Calculated properties

Crystal	Space group	Case	Method	Remark	Energy difference ΔE with respect to the unstrained lattice [meV/atom]	Uniaxial stress (+ tensile, − compressive) [GPa]
hcp Li	P63/mmc	-1.5% uniaxial strain along [0001]	DFT (r2SCAN)	doubtful: the k-mesh, or the interpolation on it, may be too coarse	0.750	-0.395